L12 Fe3Ge, substitutional Cr on the Fe site (CrFe), substituted fraction x = 1/24 / PBEsol+DMFT / largest lasting magnetic moment of any d shell in the paramagnetic regime: 1.836 Bohr magnetons / largest instantaneous d-shell magnetic moment: 2.547 Bohr magnetons